Calculated properties

| Compound | Space group | Method | Result |
|---|---|---|---|
| CuPt2Si | P4/mmm | MACE-MPA-0 (machine-learned potential) | elastic constant C44 22.77 GPa; Poisson's ratio (Hill average) 0.429; longitudinal speed of sound in a polycrystal 3.803 km/s; transverse speed of sound in a polycrystal 1.341 km/s; elastic Debye temperature 188.7 K |
| Sb2ScAlO6 | R3m | PBEsol | elastic constant C44 23.59 GPa; highest zone-centre vibration of the computed cell 744.8 cm⁻¹; energy of mixing from SbAlO3 and SbScO3 in the R3m structure 11.59 meV/atom; Poisson's ratio (Hill average) 0.316; longitudinal speed of sound in a polycrystal 5.374 km/s; transverse speed of sound in a polycrystal 2.785 km/s |
| YSm2Cd | P4mm | PET-OMat-S (machine-learned potential) | elastic constant C44 33.17 GPa; Poisson's ratio (Hill average) 0.263; longitudinal speed of sound in a polycrystal 3.197 km/s; transverse speed of sound in a polycrystal 1.813 km/s; elastic Debye temperature 192.3 K |
| AlGa2P2As | P-3m1 | PET-OMat-S (machine-learned potential) | elastic constant C44 39.91 GPa; Poisson's ratio (Hill average) 0.300; longitudinal speed of sound in a polycrystal 5.250 km/s; transverse speed of sound in a polycrystal 2.807 km/s; elastic Debye temperature 358.2 K |
| KNaCd2Bi2 | P4mm | HSE06 | elastic constant C44 7.31 GPa; Poisson's ratio (Hill average) 0.282; longitudinal speed of sound in a polycrystal 2.313 km/s; transverse speed of sound in a polycrystal 1.274 km/s; elastic Debye temperature 132.8 K |
| TaB4 | P63/mmc | SevenNet-l3i5 (machine-learned potential) | elastic constant C44 93.41 GPa; Poisson's ratio (Hill average) 0.289; longitudinal speed of sound in a polycrystal 7.447 km/s; transverse speed of sound in a polycrystal 4.054 km/s; elastic Debye temperature 648.3 K |
| GaInMg2Ba | I4mm | PET-MAD-S 1.6 (machine-learned potential) | elastic constant C44 30.63 GPa; Poisson's ratio (Hill average) 0.248; longitudinal speed of sound in a polycrystal 3.802 km/s; transverse speed of sound in a polycrystal 2.200 km/s; elastic Debye temperature 239.9 K |
| PtHf4S6Se4 | P3m1 | PET-MAD-S 1.6+D3(BJ) (machine-learned potential) | elastic constant C44 9.98 GPa; Poisson's ratio (Hill average) 0.234 |
| GaPtGe | F-43m | HSE06 | elastic constant C44 31.43 GPa; Poisson's ratio (Hill average) 0.405; longitudinal speed of sound in a polycrystal 3.976 km/s; transverse speed of sound in a polycrystal 1.591 km/s; elastic Debye temperature 205.8 K |
| Cu2AgNi | P4mm | EAM (force field) | elastic constant C44 55.73 GPa; Poisson's ratio (Hill average) 0.381; longitudinal speed of sound in a polycrystal 4.075 km/s; transverse speed of sound in a polycrystal 1.786 km/s; elastic Debye temperature 253.2 K |
| WTi2SiC4 | P3m1 | PET-OMat-S (machine-learned potential) | elastic constant C44 47.47 GPa; Poisson's ratio (Hill average) 0.349; longitudinal speed of sound in a polycrystal 6.662 km/s; transverse speed of sound in a polycrystal 3.209 km/s; elastic Debye temperature 462.3 K |
| GaPdTiLi | F-43m | PBEsol | elastic constant C44 113.2 GPa; Poisson's ratio (Hill average) 0.275; longitudinal speed of sound in a polycrystal 5.680 km/s; transverse speed of sound in a polycrystal 3.164 km/s; elastic Debye temperature 436.5 K |